{"formula": "H5NaO8P2", "sg": "P21/c", "case": "(10-2) facet, terminated by H over H and O, from the bulk band edges", "xc": "r²SCAN", "E_vac − E_CBM [eV]": 1.83}
{"formula": "AgAlCd2S4", "sg": "I-42m", "case": "(101) facet, terminated by half a plane of Ag over S, from the bulk band edges", "xc": "HSE", "E_vac − E_CBM [eV]": 4.19}
{"formula": "EuGeS3", "sg": "P-1", "case": "(001) facet, terminated by 3 S over Eu, from the bulk band edges", "xc": "HSE", "E_vac − E_CBM [eV]": 3.24}
{"formula": "K2Mo2O7", "sg": "P-1", "case": "(100) facet, terminated by O over O and O, from the bulk band edges", "xc": "HSE", "E_vac − E_CBM [eV]": 3.43}
{"formula": "KCu2H3Se2O10", "sg": "C2/m", "case": "(11-2) surface, ending in half a plane of O over O (out of HO2), KSe (out of KCuHSe2O2), O (out of HO2), half a plane of O and Cu, from the bulk band edges", "xc": "r²SCAN", "E_vac − E_CBM [eV]": 5.49}
{"formula": "Cs3NaPb4", "sg": "Cmcm", "case": "(010) surface, ending in Cs over 2 Pb, from the bulk band edges", "xc": "HSE", "E_vac − E_CBM [eV]": 1.50}
{"formula": "C5H10ErNO8", "sg": "P21", "case": "(101) facet, terminated by O (out of NO2) over 2 O (out of C2H5O2), half a plane of H, C, C2H5 (out of C2H5O2), NO (out of NO2) and 2 O, from the bulk band edges", "xc": "HSE", "remark": "4f levels left out", "E_vac − E_CBM [eV]": 2.19}
{"formula": "Zn3Mn3O8", "sg": "C2/m", "case": "(20-1) surface, ending in half a plane of Zn over Zn and O, from the bulk band edges", "xc": "r²SCAN", "E_vac − E_CBM [eV]": 3.35}